Computed values

crystal; symmetry; case; functional; theoretical band gap [eV]
MoRuNi; P21/m, monoclinic; (010)-oriented surface, 6.3 Å film; r2SCAN; 0.00
Sc8Ag3AuHg2Al2; Cm; -; HSE06; 0.00
YNi2Zn4; P42/mnm, tetragonal; (001)-oriented surface, 8.0 Å film; optPBE-vdW; 0.00
Sc2Au2Zn3; C2/m; (100) surface, 13.2 Å film; r2SCAN; 0.00